Computed values

compound; symmetry; system; functional; ΔEf [eV atom⁻¹]
LaIrSb; Pnma; -; r²SCAN; -0.99
Li3FeO4; C2; -; r2SCAN+U; -1.69
Pa2RhSb4; P-4m2; -; GGA-PBE; -0.63
LaNi12Be; Fm-3c; -; r2SCAN+rVV10; -0.13
Ti8Sb; P6_3/mmc; -; r²SCAN; -0.11
Sr6NiZn2; I4/m; -; r²SCAN; -0.02
ilmenite-type magnesium metastannate; -; -; r²SCAN; -2.31
NH4HPCl3; C2/m; -; r2SCAN+D4; -0.61
TiPbB; P6_3/mmc; no spin; r²SCAN; -0.47
Os3As2P4; P2/m; -; r²SCAN; -0.49
VCrRh6; P-6m2; -; r²SCAN; -0.28
Lu2CSe; R-3m; -; rev-vdW-DF2; -1.24